Calculated properties

## Ga6PN5 [P31m]
PET-OMAD-S (machine-learned potential) results
enthalpy of formation: -0.48 eV atom⁻¹

## Mg3Sn2As2O2 [I4/mmm]
WC results
bulk elastic modulus: 67 GPa

## ZrGeTiSiS8 [I-4m2], at a pressure of 10 GPa
DFT (PBEsol) results
lattice parameter a: 7.764 Å
c-axis lattice parameter: 7.613 Å
theoretical density: 3.591 g/cm3
average distance from each atom to its closest neighbor: 2.188 Å
average distance from the S site to its first coordination shell: 2.133 Å

## In4PAs2Sb [Amm2], +1.6% strain along [010], no Poisson relaxation
DFT (PBE) results
average distance from each atom to its closest neighbor: 2.672 Å
shortest bond length from In to its first coordination sphere: 2.635 Å
maximum distance from In to its first-shell neighbors: 2.834 Å

## Mo3Fe5 [Im-3m]
DFT (PBEsol) results
calculated bandgap: 0.00 eV

## VNb2N3 [P-6m2]
DFT-LDA results
lattice parameter a: 2.858 Å
c-axis lattice parameter: 8.291 Å
theoretical density: 7.891 g/cm3
average distance from each atom to its closest neighbor: 2.136 Å
shortest bond length from V to its first coordination sphere: 2.085 Å
maximum distance from V to its first-shell neighbors: 2.085 Å

## Al6N5P [Cm]
SevenNet-0 (machine-learned potential) results
modulus of rigidity (Hill average): 68.45 GPa
Young's modulus (Voigt–Reuss–Hill average): 178.6 GPa

## Sn4Ni4CuAg7 [Pm]
MACE-MPA-0 (machine-learned potential) results
modulus of rigidity (Hill average): 20.15 GPa
Young's modulus (Voigt–Reuss–Hill average): 55.92 GPa
polycrystalline Poisson's ratio ν (Hill average): 0.388
polycrystalline longitudinal sound velocity: 3.422 km s⁻¹
S-wave velocity of the polycrystalline material: 1.465 km s⁻¹
Debye temperature from elastic constants: 192.1 K

## CSiO4 [Imm2], at a pressure of 7.5 GPa
DFT (PBE) results
volume: 11.7 Å³/atom

## CuTa [R-3m], +2.25% isotropic strain within the (0001) plane
LAK results
calculated bandgap: 0.00 eV

## iron (Fe) [I4/mmm], +2.4% (001) biaxial strain, out-of-plane dimension fixed
DFT-LDA results
calculated bandgap: 0.00 eV
measured: unstrained Fe (Im-3m): band gap 0 eV (a metal, no gap)

## Al5W3 [P4/mmm]
revTPSS results
DOS near EF (about ±0.2 eV): 0.570 states/eV per atom

## PtReS4 [P2/m]
optB88-vdW results
DOS near EF (about ±0.2 eV): 0.536 states/eV per atom

## rock-salt tantalum carbide
AM05 results
elastic stiffness constant C44: 184.0 GPa
polycrystalline Poisson's ratio ν (Hill average): 0.230
polycrystalline longitudinal sound velocity: 6.707 km s⁻¹
S-wave velocity of the polycrystalline material: 3.970 km s⁻¹
Debye temperature from elastic constants: 590.2 K
measured: C44 153 GPa (B1, single crystal, ultrasonics), Poisson's ratio 0.24 (face centered cubic), Debye temperature 489 K (calorimetric, computed per mole of metal atoms only, low-temperature specific heat)

## lead tellurite (PbTeO3) [P21/m], +2% strain along [010], no Poisson relaxation
r2SCAN meta-GGA results
hole conductivity effective mass (directional harmonic mean): 1.928 m0
E_strain: 1.646 meV per atom
longitudinal stress in uniaxial tension (+) or compression (−): 1.801 GPa

## CuCl2, sheet, -1.5% uniaxial strain in its plane, at right angles to a shortest lattice vector
DFT (PBE) results
remark: doubtful
magnetic moment: 0.04 μB per atom